Calculated properties

PBEsol gives a neutral arsenic antisite on the phosphorus site (next to 4 Ga) in InGaPAs (space group P4̄m2) (32-atom cell, from the pure elements) a formation energy of 0.08 eV. r2SCAN predicts that a neutral Mg-on-In antisite (8-fold site) in Mg2RhIn3 (space group Pmma) (24-atom cell, from the pure elements) has a formation energy of 0.29 eV. r2SCAN gives a neutral C vacancy (next to 6 Nb) in Nb3TiC2Sn2 (space group P3m1) (32-atom cell, from the pure elements) (remark: doubtful) a formation energy of 2.22 eV. r²SCAN+SOC predicts that a neutral lanthanum monovacancy (site 1 of 4) in CaLa₉Y₂ (space group P4/mmm) (24-atom cell, from the pure elements) (remark: doubtful: it includes the strain energy of another functional's geometry) has a formation energy of 1.31 eV. PET-OMAD-S (machine-learned potential) gives a neutral Sb-on-In antisite (site 6 of 6) in In6GaP6Sb (space group Cm) (42-atom cell, from the pure elements) a formation energy of 1.79 eV. SG4 gives a neutral Mg-on-Zn antisite (site 2 of 3) in MgZnSe2 (space group Cm) (24-atom cell, from the pure elements) a formation energy of -1.04 eV. r²SCAN+SOC predicts that a neutral carbon monovacancy (site 2 of 2) in Ta₅Nb₃C₂N₂ (space group P3m1) (48-atom cell, from the pure elements) has a formation energy of 3.06 eV. HSE06 gives the neutral scandium self-interstitial in ScCu₆O₈ (space group Fm3̄m) (30-atom cell, from the pure elements) (remark: doubtful: it includes the strain energy of another functional's geometry) a formation energy of -4.07 eV.